Q: What does TM give for a substitutional germanium impurity at the boron site (site 2 of 2) in Ca4LuB3O10 (space group Cm) (1 out of 6) (remark: doubtful: it includes the strain energy of another functional's geometry)?
A: The substitutional energy is 4.50 eV.

Q: What does r2SCAN give for a substitutional palladium impurity at the nickel site (next to 4 Cu and 8 Ni) in Ni3Cu (space group C2/m) (1 out of 27) (remark: doubtful: it includes the strain energy of another functional's geometry)?
A: The substitutional energy is 0.13 eV.

Q: What does BEEF-vdW give for a substitutional sulfur impurity at the oxygen site (4-fold site) in Mg2BiVO6 (space group Cmcm) (1 out of 24) (remark: doubtful: it includes the strain energy of another functional's geometry)?
A: The substitutional energy is 3.11 eV.

Q: What does PET-MAD-S 1.6 (machine-learned potential) give for Cu substituting for Ga in hexagonal InGaO3 (space group P63/mmc) (1 in 6)?
A: The substitutional energy is 4.45 eV.

Q: What does HSE06 give for a substitutional zinc impurity at the platinum site (next to 6 Pt and 6 Sc) in ScPt2 (space group Fddd) (1 out of 16)?
A: The substitutional energy is 1.00 eV.

Q: What does HSE06 give for a substitutional bismuth impurity at the tellurium site (site 1 of 5) in Zn7Se2Te5 (space group Cm) (1 out of 15) (remark: doubtful: it includes the strain energy of another functional's geometry)?
A: The substitutional energy is 2.33 eV.

Q: What does r2SCAN give for Mg substituting for Al in NiAs-type AlAs (space group P63/mmc) (1 in 18)?
A: The substitutional energy is -0.26 eV.

Q: What does HSE06 give for a substitutional mercury impurity at the indium site (site 1 of 3) in Sc2In3GaN6 (space group P3m1) (1 out of 9) (remark: doubtful: it includes the strain energy of another functional's geometry)?
A: The substitutional energy is 3.76 eV.

Task: estimate the PBEsol result for a substitutional magnesium impurity at the silver site in Ag2SnSSe2 (space group Cm) (1 out of 12) (remark: doubtful).
Answer: substitutional energy -1.82 eV

Task: estimate the r2SCAN+D4 result for S substituting for F (3-fold site) in KCd2F5 (space group Immm) (1 in 20) (remark: doubtful: it includes the strain energy of another functional's geometry).
Answer: substitutional energy 5.03 eV

Task: estimate the PBEsol result for a substitutional mercury impurity at the antimony site (site 1 of 3) in BiSb3S6 (space group P21/m) (1 out of 12).
Answer: substitutional energy 0.95 eV

Q: What does PBEsol give for a substitutional phosphorus impurity at the tellurium site in chalcopyrite AgInTe2 (1 out of 16)?
A: The substitutional energy is 0.87 eV.

Q: What does MACE-MPA-0 (machine-learned potential) give for a substitutional arsenic impurity at the tellurium site (next to 2 Cd and 2 Zn) in CdZn2SeTe2 (space group Cm) (1 out of 12)?
A: The substitutional energy is 0.80 eV.

Q: What does r2SCAN+rVV10 give for a substitutional beryllium impurity at the aluminum site (next to 4 As) in ordered AlP0.25As0.75 (space group P-4m2) (1 out of 16) (remark: doubtful: it includes the strain energy of another functional's geometry)?
A: The substitutional energy is 1.54 eV.

Task: estimate the PBEsol result for a substitutional niobium impurity at the tantalum site in ZrTa4 (space group I4/m) (1 out of 20).
Answer: substitutional energy -0.07 eV

Q: What does vdW-DF3-opt1 give for a substitutional molybdenum impurity at the vanadium site in NbVCu2Ge4 (space group P4mm) (1 out of 4) (remark: doubtful: it includes the strain energy of another functional's geometry)?
A: The substitutional energy is 0.36 eV.

Q: What does SevenNet-l3i5 (machine-learned potential) give for a substitutional molybdenum impurity at the chromium site in CrAuSe4 (space group P2/m) (1 out of 4)?
A: The substitutional energy is 0.40 eV.

Task: estimate the PBEsol result for Lu substituting for Sc in ScZrSnC (space group P-3m1) (1 in 8).
Answer: substitutional energy 0.25 eV

Task: estimate the r2SCAN result for a substitutional zinc impurity at the aluminum site (site 1 of 3) in ordered Ga0.25Al0.75Sb (space group Cc) (1 out of 12).
Answer: substitutional energy 0.70 eV

Q: What does HSE06 give for Pb substituting for Al (next to 6 Al, 3 Hf and 3 Nb) in Hf3NbAl2C2 (space group P3m1) (1 in 8)?
A: The substitutional energy is 0.36 eV.

Task: estimate the HSE06 result for a substitutional ruthenium impurity at the iridium site in IrPt2 (space group P-3m1) (1 out of 9) (remark: doubtful: it includes the strain energy of another functional's geometry).
Answer: substitutional energy -0.19 eV

Q: What does optB88-vdW give for Se substituting for As (site 1 of 2) in In8N3As5 (space group I-4m2) (1 in 10) (remark: doubtful: it includes the strain energy of another functional's geometry)?
A: The substitutional energy is -0.99 eV.

Q: What does PET-MAD-S 1.6 (machine-learned potential) give for a substitutional cadmium impurity at the indium site (12-fold site) in Ag7Cu2In3 (space group Pm) (1 out of 9)?
A: The substitutional energy is 0.02 eV.

Task: estimate the vdW-DF-C09 result for Au substituting for Ag in Zr2AgSe4 (space group I41/amd) (1 in 4) (remark: doubtful: it includes the strain energy of another functional's geometry).
Answer: substitutional energy 0.65 eV